Calculated properties

With ωB97M-V/SMD//B3LYP-D4, we obtain for the intermediate in the aqueous oxidation of the Ge-Ge bond of Ge(GeH3)(OH)F-GeH3 (a cluster model of germanium) by peracetic acid (3 further explicit waters, etchant at 1 mol/L, multistep oxidation; at this point: adduct) a Wiberg bond index (WBI) for the Ge-Ge bond to the departing group of 0.93, an IAO charge on the central Ge atom of 0.93 e and an IAO-derived partial atomic charge on the Ge being displaced of 0.28 e. Calculations on the second transition state in the aqueous oxidation of the Ge-Ge bond of Ge(OH)3-GeH3 (a cluster model of germanium) by H2O2 with HF (3 further explicit waters, etchant at 1 mol/L, its parts already together, multistep oxidation; at this point: Ge-O forms, O-O breaks and 3 H transfers) with ωB97M-V/SMD//B3LYP-D4 yield a Wiberg bond index (WBI) for the Ge-Ge bond to the departing group of 0.10, an IAO charge on the central Ge atom of 0.97 e, an IAO-derived partial atomic charge on the Ge being displaced of 0.77 e and a Wiberg bond index of the forming Ge–O bond of 0.31.